## trigonal Cu4Si3 (space group P-3m1)
DFT (r2SCAN) results
theoretical density: 5.65 g/cc
E_compound − E_competing phases: 61 meV per atom
cohesive energy: 4.22 eV atom⁻¹
density of states at the Fermi level: 0.18 per eV per atom

## monoclinic VBi2CsO6 (space group Cc)
r²SCAN+rVV10 results
theoretical density: 6.60 g/cc
E_compound − E_competing phases: 24 meV per atom
cohesive energy: 4.75 eV atom⁻¹

## hexagonal VRuAl2O6 (space group P63/mmc)
r²SCAN+U results
theoretical density: 5.09 g/cc
E_compound − E_competing phases: 209 meV per atom
density of states at the Fermi level: 0.13 per eV per atom

## MoReO6 (space group P4/nmm)
r²SCAN+U results
theoretical density: 5.82 g/cc
E_compound − E_competing phases: 20 meV per atom
density of states at the Fermi level: 0.18 per eV per atom

## tetragonal In3AgCu2 (space group P-4m2)
DFT (r2SCAN) results
theoretical density: 8.56 g/cc
E_compound − E_competing phases: 42 meV per atom
cohesive energy: 3.00 eV atom⁻¹
density of states at the Fermi level: 0.26 per eV per atom

## monoclinic Ho2SrTe4 (space group P2/m)
r²SCAN+rVV10 results
theoretical density: 6.14 g/cc
E_compound − E_competing phases: 20 meV per atom

## orthorhombic In2SrBaSe5 (space group Pna21)
DFT (r2SCAN) results
theoretical density: 4.83 g/cc
E_compound − E_competing phases: 75 meV per atom
cohesive energy: 3.80 eV atom⁻¹

## monoclinic Sn3PtO5 (space group P21/c)
r²SCAN+rVV10 results
theoretical density: 8.77 g/cc
E_compound − E_competing phases: 56 meV per atom
cohesive energy: 5.07 eV atom⁻¹
density of states at the Fermi level: 0.10 per eV per atom

## monoclinic FeK4Te3 (space group C2/m)
DFT (r2SCAN) results
theoretical density: 3.13 g/cc
cohesive energy: 2.77 eV atom⁻¹

## monoclinic MgSr2GeP3 (space group P21/c), no spin
DFT (r2SCAN) results
theoretical density: 3.51 g/cc
cohesive energy: 3.77 eV atom⁻¹

## AlTaO4 (space group I41/a)
DFT (r2SCAN) results
theoretical density: 7.86 g/cc
E_compound − E_competing phases: 58 meV per atom
cohesive energy: 6.97 eV atom⁻¹
expt.: AlTaO4 (alumotantite, Pbcn): density 7.47 g/cm³

## tetragonal Ti4ZrLa2N8 (space group I4/mmm)
DFT (r2SCAN) results
theoretical density: 5.90 g/cc
cohesive energy: 6.39 eV atom⁻¹
density of states at the Fermi level: 0.266 per eV per atom